PET-OMat-S+D3(BJ) (machine-learned potential) run on rutile SnO2, uniaxial [100] strain of +2.4% finished: strain energy = 2.226 meV/atom, applied uniaxial stress (σ > 0 for tension) = 2.748 GPa
DFT-PBEsol run on tetragonal CuIn3As2Se2 (P-4m2) finished: ΔEf = -0.29 eV per atom
DFT-HSE06 run on rhombohedral HgGa4P4Se (R3m), +1.5% biaxial strain parallel to (0001) (remark: without LO-TO splitting) finished: highest optical phonon frequency at Γ = 377 cm^-1
DFT (LDA) run on trigonal TiV2S4Se2 (P-3m1), same cell size and shape as TiSn2S4Se2 finished: D(E) averaged from about 0.2 eV below to about 0.2 eV above EF = 0.828 states/eV per atom, DOS spin polarization near EF = 76.49 %, largest single-site spin moment (m_max) = 1.242 μB